Computed values

Crystal; Space group; Method; Result
YCo6Sn6; No. 71; r2SCAN; "closest Co–Sn contact distance 2.64 angstrom; closest Y–Sn contact distance 2.92 angstrom"
MgIr4Zn2Ge; No. 123; r2SCAN; "closest Ir–Ge contact distance 2.58 angstrom; closest Ir–Zn contact distance 2.58 angstrom; closest Mg–Ir contact distance 2.65 angstrom"
Co3Mn3S8; No. 166; r2SCAN; "closest Co–S contact distance 2.28 angstrom; closest Mn–S contact distance 2.34 angstrom"
In2(C2O4)(SeO3)2·4H2O; No. 2; r2SCAN+rVV10; "closest H–O contact distance 0.97 angstrom; closest C–O contact distance 1.25 angstrom; closest Se–O contact distance 1.69 angstrom; closest In–O contact distance 2.11 angstrom"
Ni5Cu2Sb; No. 139; r2SCAN; "closest Ni–Cu contact distance 2.45 angstrom; first-neighbor distance r(Ni–Ni) 2.57 angstrom; closest Ni–Sb contact distance 2.57 angstrom"
CsRb2NpBr6; No. 14; r2SCAN+U; "closest Np–Br contact distance 2.90 angstrom; closest Rb–Br contact distance 3.44 angstrom; closest Cs–Br contact distance 3.49 angstrom"
AgPaV2O8; No. 164; r2SCAN; "closest V–O contact distance 1.60 angstrom; closest Pa–O contact distance 2.16 angstrom; closest Ag–O contact distance 2.57 angstrom"
ZrTe2; No. 186; r2SCAN+rVV10; closest Zr–Te contact distance 2.90 angstrom
ZrPo; No. 194; r2SCAN; closest Zr–Po contact distance 3.02 angstrom
InAs3; R-3m; r2SCAN; "first-neighbor distance r(As–As) 2.44 angstrom; closest In–As contact distance 2.77 angstrom"
Mg2Rh5SiB2; P4/mbm; r2SCAN; "closest Rh–B contact distance 2.16 angstrom; closest Rh–Si contact distance 2.51 angstrom; closest Mg–B contact distance 2.61 angstrom"
RaSr3Sn4O12; No. 38; r2SCAN; "closest Sn–O contact distance 2.04 angstrom; closest Sr–O contact distance 2.56 angstrom; closest Ra–O contact distance 2.81 angstrom"